DFT results

formula, space group, system, functional, remark, electron band mass [m_e], experiment
Al2ScBN4, P3m1, -, r2SCAN meta-GGA, -, 0.83, -
GeSnO4, Cmmm, -, r2SCAN meta-GGA, -, 0.22, -
GeSc2Se2Te2, C2, C2 site ordering, GGA-PBEsol, doubtful: the gap is so narrow that the bands may be inverted, 0.48, -
AlBAs2, I2_12_12_1, "uniaxial strain ∥ [001]: -3%, transverse dimensions constant", GGA-PBEsol, -, 0.34, -
CaBaOSe, P4/mmm, 1.5 GPa, GGA-PBE, -, 0.39, -
TiCl4, P2/c, -, PBE+D3(BJ), doubtful, 3.77, -
MgH4ZnO4, P2/m, -, PBE+D3(BJ), -, 0.38, -
Mo3WTe8, Imm2, uniaxially strained by +2.4% along [010], rev-vdW-DF2, doubtful, 0.49, -
NbGaLu4O10, Cc, -, r2SCAN meta-GGA, -, 0.59, -
HfPtS4, P2/m, +1.6% biaxial strain in the (001) plane, optB88-vdW, "doubtful: the k-points may have missed a band edge, or a crossing of bands", 0.46, -
GaAlCu2O4, P-3m1, -, WC, -, 0.55, -
ZnTe, P6_3mc, -, revPBE+D3, -, 0.10, ZnTe (F-43m): electron mass 0.124 m_e (conduction band edge)
γ-Li3AsO4, -, -, mBJ, -, 0.83, -
10H-ZnS, P6_3mc, 1.5 GPa, PBEsol+D3(BJ), -, 0.17, ZnS (hexagonal (C6v)) at ambient pressure: electron mass 0.28 m_e (single crystal)
NbVLi2O6, R-3, -, r2SCAN meta-GGA, doubtful, 0.62, -
YKS2, R-3m, -, GLLB-SC, -, 0.63, -
ScInLi2O4, P-3m1, -, GGA-PBEsol, -, 0.40, -
HfSiO4, F-43m, -, r2SCAN meta-GGA, -, 0.64, -
Na2K2GeSe4, Fddd, -, GGA-PBE, -, 0.25, -
Ge4SSe2Te, Pm, uniaxially strained by +2.4% along [100], rev-vdW-DF2, -, 0.35, -
ZrHfO4, R-3m, 6 GPa, GGA-PBEsol, -, 0.80, -
wurtzite SiGe, P63mc, -, r2SCAN meta-GGA, doubtful, 0.28, -
AlGaIn2S6, P-6m2, -, GGA-PBE, -, 0.09, -
GaAlIn2N4, P3m1, "uniaxial strain ∥ [11-20]: +1.6%, transverse dimensions constant", GGA-PBEsol, -, 0.09, -